Calculated properties

Within hybrid DFT (HSE06), SrAgZnGa$_{2}$ in I$\bar{4}$m2, #119 is found to have an energy of formation of -0.33 eV/atom.
Within DFT (r2SCAN), BaSr$_{2}$TiSn$_{2}$O$_{9}$ in P3m1, #156 (remark: doubtful) is found to have a hole mass (harmonic mean over directions) of 1.109 m_e.
TiW$_{2}$ in P$\bar{3}$m1, #164 was studied in PBEsol+DMFT, where its largest lasting moment of a d shell in the paramagnet equals 0.193 μB, its largest instantaneous moment of a d shell equals 1.598 μB and its mass enhancement of the quasiparticles equals 1.110.
La$_{4}$Cd$_{3}$Ga in R$\bar{3}$m, #166 was studied in PET-OMAD-S (machine-learned potential) (remark: without LO-TO splitting), where its top optical phonon equals 126 cm-1.
SrMg$_{2}$O$_{3}$ in Immm, #71 was studied in WC, where its energy of formation equals -2.83 eV/atom.
Within DFT-PBEsol, TiVAs in P4/nmm, #129 is found to have a volume of 15.4 Å³/atom.
Within DFT (r2SCAN), Fe$_{2}$CoGe in C2/m, #12 is found to have a lattice constant a of 5.107 Å, a lattice constant b of 5.108 Å, a lattice constant c of 3.749 Å, a density of 8.260 g/cm³, a mean distance to the nearest neighbour of 2.553 Å and a mean distance from Ge to its 12 nearest neighbours of 2.587 Å.
HfInSn in Cmcm, #63 was studied in r²SCAN+SOC, where its density of states within about 0.2 eV of the Fermi level equals 0.455 states/eV per atom.
MoN2 in Fd-3m was studied in DFT-PBEsol, where its energy of formation equals -0.06 eV/atom.
Within DFT (r2SCAN), In2Ga4NP4As in P1 (-0.5% biaxial strain in the (100) plane) is found to have a lowest optical phonon at the zone centre (negative if imaginary) of 68.31 cm⁻¹.
B$_{3}$PAsSb in Cm, #8 was studied in DFT-PBEsol, where its longitudinal speed of sound in a polycrystal equals 7.605 km/s, its transverse speed of sound in a polycrystal equals 4.836 km/s and its elastic Debye temperature equals 654.3 K.
La$_{5}$YAu$_{4}$Hg$_{2}$ in I4mm, #107 was studied in DFT (r2SCAN), where its density of states within about 0.4 eV of the Fermi level equals 0.853 states/eV per atom.
LaCoAl$_{5}$ in P4/mmm, #123 (at 4.5 GPa) was studied in hybrid DFT (HSE06), where its lowest optical phonon at the zone centre (negative if imaginary) equals 150.5 cm⁻¹.
SrO$_{2}$ (strontium peroxide) in Cmcm, #63 (+2.25% uniaxial strain along [001], other dimensions held) was studied in DFT (r2SCAN), where its mean distance to the nearest neighbour equals 1.832 Å, its shortest distance from O to its first shell of neighbours equals 1.496 Å and its longest distance from O to its first shell of neighbours equals 1.496 Å.
Mg$_{2}$SeTe in I$\bar{4}$2d, #122 (-0.75% biaxial strain in the (100) plane) was studied in hybrid DFT (HSE06), where its calculated band gap equals 3.23 eV.
full-Heusler Ba$_{2}$AuSb was studied in hybrid DFT (HSE06), where its volume equals 35.4 Å³/atom.